Simulation summary

| Compound | Symmetry | Case | Theory | Remark | Result |
|---|---|---|---|---|---|
| Sn₂Pd₄YMg(101̄0) slab | R3̄m | 4.0 Å thick | PBEsol | - | work function Φ 3.59 eV |
| Al₅As₂P₂Sb | Imm2 | - | MACE-MPA-0 (machine-learned potential) | - | Voigt–Reuss–Hill shear modulus 37.96 GPa; isotropic Young's modulus in the Voigt–Reuss–Hill (VRH) scheme 98.61 GPa; highest Gamma-point phonon wavenumber of the calculated cell 413.6 1/cm; enthalpy of mixing ΔH_mix from the Imm2 end members Al₅As₄Sb and Al₅P₄Sb 0.334 meV atom⁻¹; νH 0.299; empirical-model Hv 5.732 GPa |
| Cd₄Mg₂S₄TeSe | Cm | - | r²SCAN-L | - | volume per atom 26.6 Å³ per atom |
| In₃AsSb₂ | C2/m | - | HSE06 | - | D(E) averaged from about 0.4 eV below to about 0.4 eV above EF 0.302 states/eV per atom |
| SrMo6S8 | R-3 | - | PBEsol | - | D(E) averaged from about 0.4 eV below to about 0.4 eV above EF 0.534 states/eV per atom |
| Zn₄CuMg₅ | P4/mmm | v_Cu[0], 40 atoms/cell | HSE06 | - | D(E) averaged from about 0.4 eV below to about 0.4 eV above EF 0.255 states/eV per atom |
| Sr2SeBr2 | - | Te substituting for Br in a sheet, 1 in 14 | r²SCAN | - | IP 6.45 eV |
| SnPbLi₂S₂Se₂ | C2 | v_S[0], supercell size: 32 atoms, reference: pure elements | r²SCAN | - | ΔEf 1.59 eV |
| Ta4Nb3V | P4/mmm | neutral Nb-on-V antisite, 32-atom cell, from the pure elements | HSE06 | doubtful: it includes the strain energy of another functional's geometry | ΔEf 0.00 eV |
| PbCs₂Cl₂At₂(100) slab | I4/mmm | 8.5 Å thick | HSEsol | - | IP 5.53 eV |
| ZnRu₂La₆(010) slab | C2/m | 10.5 Å thick | PBEsol | - | specific surface energy 0.86 J/m2 |
| beta-Ti3Au | Pm-3n | Mn substituting for Ti, 1 in 24 | PBEsol | - | D(E) averaged from about 0.4 eV below to about 0.4 eV above EF 1.010 states/eV per atom; spin polarization P close to the Fermi level 0.41 %; M_tot per cell 0.721 μ_B; maximum atom-resolved spin moment 1.794 μ_B |
| CrSb₃Se₄S₄ | C2/m | - | r²SCAN+rVV10+SOC | - | D(E) averaged from about 0.4 eV below to about 0.4 eV above EF 0.284 states/eV per atom; maximum atom-resolved spin moment 2.810 μ_B; largest absolute orbital contribution to an atom's magnetic moment 0.015 μ_B |
| YAlO3 | - | (010) film, about 11 Å thick (on the ordered crystal's own axes), with Se for the outermost O | HISS | - | IP 6.22 eV |
| Ca2LaZn2Ga2 | R-3m | neutral Zn vacancy, 28-atom cell, from the pure elements | HSE06 | doubtful: it includes the strain energy of another functional's geometry | ΔEf 1.43 eV |
| NbHf₂S₃Te₃ | P3m1 | v_Hf[0] (next to 6 S), 36 atoms/cell | rVV10 | - | D(E) averaged from about 0.4 eV below to about 0.4 eV above EF 0.612 states/eV per atom |
| zeta′-SnAu₅ | - | In_Au (next to 10 Au and 2 Sn), substitution level 1/20 | r²SCAN | - | average bond length at the dopant site (12 nearest neighbors) 2.995 angstrom; change in average atomic volume 1.270 % |
| SrCaAg4Ge2S8 | P222 | - | HSEsol | - | theoretical bandgap 1.22 eV |
| GaRu₈V₄Si₃ | Pmmm | - | PBEsol | - | D(E) averaged from about 0.4 eV below to about 0.4 eV above EF 0.744 states/eV per atom; spin polarization P close to the Fermi level 10.22 %; maximum atom-resolved spin moment 0.367 μ_B; enthalpy of mixing ΔH_mix from the P42/mmc end members VRu₂Ga and VRu₂Si -8.223 meV atom⁻¹ |
| Ni₃La₄Sb₈ | Fmm2 | - | r²SCAN | - | cell length a 8.830 angstrom; unit-cell parameter b 8.830 angstrom; c 20.07 angstrom |
| CuMgBaAs₂(100) slab | I4̄m2 | 8.4 Å thick | r²SCAN | - | work function Φ 3.28 eV |
| Nb₂Ti₃C₄ | C2/m | - | N12 | - | theoretical bandgap 0.00 eV |
| CoPdNi2 | P4/mmm | Mn substituting for Co, 1 in 8 | r²SCAN+rVV10 | - | D(E) averaged from about 0.4 eV below to about 0.4 eV above EF 0.965 states/eV per atom; spin polarization P close to the Fermi level -65.72 %; M_tot per cell 30.76 μ_B; maximum atom-resolved spin moment 3.583 μ_B |
| IrRuY₄ | C2/c | v_Y[0] (12-fold site), 24 atoms/cell | BEEF-vdW | - | D(E) averaged from about 0.4 eV below to about 0.4 eV above EF 0.762 states/eV per atom |
| ordered In₀.₇₅Ga₀.₂₅S | Pm | Te_S (site 4 of 4), substitution level 1/16 | DD-RSH-CAM | - | theoretical largest Eg near the Fermi energy 2.715 eV; theoretical HOMO-LUMO gap 2.715 eV |
| wurtzite-derived Mg₂PN₃ | - | Co_Mg, substitution level 1/12 | r²SCAN | - | M_tot per cell 3 μ_B; maximum atom-resolved spin moment 2.452 μ_B |
| Pt3In | C2/m | neutral H interstitial, 32-atom cell, In-rich | PET-OMAD-S (machine-learned potential) | - | ΔEf 0.02 eV |
| SnTaVS6 | Cm | - | MS-B86bl | - | spin polarization P close to the Fermi level 83.48 %; maximum atom-resolved spin moment 1.649 μ_B |
| Y6BiSe5 | C2/m | neutral Se vacancy (site 1 of 3), 36-atom cell | r²SCAN | - | average nearest-neighbor outward relaxation at the defect site -0.051 angstrom; maximum host-atom displacement 0.090 angstrom |
| TaZr₂Hf₃N₆ | P3m1 | S_N (site 5 of 6), substitution level 1/24 | r²SCAN | doubtful | substitution energy 2.63 eV |
| SnPd₂P(001) slab | Pnma | 13.6 Å thick | HSE06 | - | work function Φ 4.63 eV |
| Sr₂CN₂F₂ | P3̄m1 | - | GW (G0W0 from r²SCAN) | - | theoretical bandgap 5.81 eV |